tetragonal Ga5RhU in P4/mmm was studied in DFT-r2SCAN, where its density of states within about 0.2 eV of the Fermi level equals 0.452 states/eV per atom. rhombohedral SnCu5 in R32 was studied in DFT (LDA), where its density of states within about 0.2 eV of the Fermi level equals 0.283 states/eV per atom. Within MS1, tetragonal CrTi8 in I4/mmm is found to have a density of states within about 0.2 eV of the Fermi level of 1.708 states/eV per atom. A15 Ta was studied in DFT-HSE06, where its density of states within about 0.2 eV of the Fermi level equals 0.344 states/eV per atom. CaF2-type Al2Pt (-1% strain applied along the [111] axis) was studied in BEEF-vdW, where its density of states within about 0.2 eV of the Fermi level equals 0.398 states/eV per atom, its mean Fermi velocity equals 9.940 10⁵ m/s, its energy relative to the unstrained cell equals 0.781 meV/atom and its uniaxial stress, positive in tension equals -1.302 GPa. trigonal AlB2N2Sb in P3m1 (lattice parameters set to AlB2N2As values) was studied in DFT (LDA), where its density of states within about 0.2 eV of the Fermi level equals 0.154 states/eV per atom. Within DFT-PBEsol, orthorhombic IrOsLa2Si4 in Amm2 is found to have a density of states within about 0.2 eV of the Fermi level of 0.449 states/eV per atom. Within DFT-PBEsol, orthorhombic Pd2V in Immm (+2% biaxial (010) strain at constant perpendicular cell length) is found to have a density of states within about 0.2 eV of the Fermi level of 0.876 states/eV per atom, a mean Fermi velocity of 3.779 10⁵ m/s, an energy relative to the unstrained cell of 15.08 meV/atom and a mean in-plane stress, positive in tension of 8.173 GPa. Within SOGGA11, YNiCuZn in R3m (-2% uniaxial strain along [11-20]) is found to have a density of states within about 0.2 eV of the Fermi level of 0.612 states/eV per atom, a mean Fermi velocity of 4.965 10⁵ m/s, an energy relative to the unstrained cell of 2.406 meV/atom and a uniaxial stress, positive in tension of -1.929 GPa. Within rev-vdW-DF2, tetragonal AlAuTeSe in P4mm is found to have a density of states within about 0.2 eV of the Fermi level of 0.235 states/eV per atom. tetragonal RhRb3O4 in I4/mmm (-3% strain applied along the [100] axis) was studied in PBEsol+SOC, where its density of states within about 0.2 eV of the Fermi level equals 0.547 states/eV per atom, its largest spin moment on one atom equals 0.882 μB and its largest orbital moment on one atom, in size equals 0.008 μB. Within MGGAC, cubic AlCr4W in F-43m is found to have a density of states within about 0.2 eV of the Fermi level of 0.515 states/eV per atom.